PET-MAD-S 1.6 (machine-learned potential) predicts that tetragonal beryllium selenide [No. 136] (uniaxial strain ∥ [001]: -1%) has a volume of 17.9 Å³/atom.

DFT (PBEsol) gives ZnTl2SnAs4 [I-42m] a formation energy per atom of 0.01 eV atom⁻¹.